DFT results

GaF3(01-12) at its fivefold site, ligand transfer F* + AlCl3 → Cl* + AlFCl2, which hands Cl to a top Ga atom (originally bonded to 5 F), 2.01 nm² cell; r2SCAN+rVV10 (remark: the ligand ends on another atom); zero-point vibrational energy correction to the overall reaction energy, separated reactants to separated products: 0.00 eV
H-saturated diamond(100)-(2×1) dimer rows, one H per dimer atom, etch step F2(g) → 2 F (near the surface, with no covalent bond to it), with none of the surface's bonds parted, where those two aren't free atoms, but lie 2.0 Å apart as the molecule's anion (the first reaction of F2 near the C-C back bond of (*C)2(*CH)CH), 1.01 nm² cell; r2SCAN+rVV10 (remark: the gas has taken charge in one state, which semilocal DFT tends to put too low); ZPVE correction to ΔE_rxn (product relative to separated reactants): -0.02 eV
bare cubic TaN(100), distorted, etch step XeF2(g) → 2 F (each on 1 Ta) + Xe (near the surface, with no covalent bond to it) (XeF2 breaking its Xe-F bond), 1.54 nm² cell; r2SCAN+rVV10 (remark: its electronic state is in doubt; the ideal slab's distortion is peculiar to this cell); ZPVE correction to ΔE_rxn (product relative to separated reactants): 0.04 eV
InF3(01-12), ligand transfer F* + AlCl2(CH3) → Cl* + AlFCl(CH3), which hands Cl to a top In atom (originally bonded to 6 F), 1.17 nm² cell; r2SCAN+rVV10 (remark: the path is probably at a poor site); zero-point vibrational energy correction to the overall reaction energy, separated reactants to separated products: 0.00 eV
bare (111) surface of cubic bixbyite In2O3, etch step *InCl + HCl(g) → *InCl-Cl + H (on 1 O) (HCl splitting its H-Cl bond; once the site has reacted with 1 HCl), 1.78 nm² cell; r2SCAN+rVV10 (remark: other bonds change too; the product isn't quite the equation's); ZPE correction to ΔE_rxn (product relative to separated reactants): 0.15 eV
Al-adatom-stabilized clean AlN(0001)-(2×2) surface, reaction AlCl3(g) → AlCl2* + Cl* (dissociative adsorption; AlCl2 goes to the Al adatom and Cl to the Al rest atom) at an adatom and the nearest rest atom (bare Al and bare Al), 1.00 nm² cell; r2SCAN+rVV10 (remark: one fragment hasn't reached its own site; other bonds change too); ZPE(product) − ZPE(separated reactants): 0.04 eV
hydroxylated hexagonal La2O3(0001), with 10.0 OH per nm², reaction OH* + NH3 → NH2* + H2O (surface group's replacement), 1.20 nm² cell; r2SCAN+rVV10 (remark: the product isn't quite the equation's); zero-point vibrational energy (ZPVE) correction to the reaction energy between separated reactants and separated products: -0.08 eV
amorphous InGaZnO4 with 6.9 OH per nm², reaction O-SiH2Cl* + H2O → O-SiH2(OH)* + HCl (co-reactant's ligand exchange; following O-H* + SiH2Cl2 → O-SiH2Cl* + HCl; the grafted Si is bonded to one O of the surface), 1.16 nm² cell; r2SCAN+rVV10 (remark: one patch of a glass that a learned potential made; other bonds change too); zero-point vibrational energy (ZPVE) correction to the reaction energy between separated reactants and separated products: -0.04 eV
(111) surface of germanium with every outermost atom terminated by a single bromine atom, etch step (*Ge)3GeBr + Br2(g) → (*Ge)2GeBr2 + *GeBr (Br2 breaking the Ge-Ge back bond), 1.25 nm² cell; r2SCAN+rVV10 (remark: other bonds change too); ZPE correction to ΔE_rxn (product relative to separated reactants): -0.03 eV
a-SnO2, reaction Sn-O + HBr → Sn-Br + H-O of one molecule with one Sn-O bond, at one 1.98 Å bond picked for a low product, with the attacked Sn bonded to 6 O, and the leaving O to 2 Sn at an angle of 125° to the bond; r2SCAN+rVV10 (remark: a learned potential made the glass; other bonds change too; the molecule falls apart with no barrier; includes a lasting rearrangement of the glass); zero-point energy correction to the reaction energy (relative to the free gas and the empty glass): 0.20 eV
Si(100)-(2×1):I with one I per dimer atom, etch step (*Si)2(*SiI)SiI + H(g) → Si-H-Si, with the radical bridging the two atoms whose bond has parted (H• breaking the Si-Si back bond), 1.18 nm² cell; r2SCAN+rVV10 (remark: includes the strain of a crowded layer); ZPE correction to ΔE_rxn (product relative to separated reactants): 0.15 eV
5-fold site on the ScF3(100) surface, ligand transfer F* + Zn(CH3)2 → CH3* + ZnF(CH3), which hands CH3 to a top Sc atom (originally bonded to 5 F), 1.62 nm² cell; r2SCAN+rVV10 (remark: the product has a lower form); zero-point vibrational energy correction to the overall reaction energy, separated reactants to separated products: -0.04 eV